Calculated properties

HF2⁻-induced rupture of the Si–Cl bond of Si(OH)3-Cl in aqueous media, associative attack at 1 molar etchant, with 3 more water molecules included explicitly | ωB97M-V/SMD//B3LYP-D4 (remark: this method missed its lab check) | ΔE‡_elec(gas) contribution to ΔG‡ (25 °C): -92.5 kJ/mol | implicit solvation term in ΔG‡ (25 °C): 52.1 kJ/mol | ΔZPE term of the free-energy barrier ΔG‡ at 25 °C: 11.6 kJ/mol | thermal enthalpy contribution to ΔG‡ at 25 °C: -1.2 kJ/mol | entropy correction (-TΔS) to the Gibbs activation energy at 25 °C: 55.5 kJ/mol
aqueous cleavage of the Si-O bond of SiF2-O in the ring SiF2O(SiH2O)4 (a cluster model of SiO2) by water (helped by H3PO4), associative attack at 1 molar etchant, with 3 more water molecules included explicitly | ωB97M-V/SMD//B3LYP-D4 (remark: this method missed its lab check) | ΔE‡_elec(gas) contribution to ΔG‡ (25 °C): -44.9 kJ/mol | implicit solvation term in ΔG‡ (25 °C): 30.0 kJ/mol | ΔZPE term of the free-energy barrier ΔG‡ at 25 °C: 7.7 kJ/mol | thermal enthalpy contribution to ΔG‡ at 25 °C: -5.8 kJ/mol | entropy correction (-TΔS) to the Gibbs activation energy at 25 °C: 73.3 kJ/mol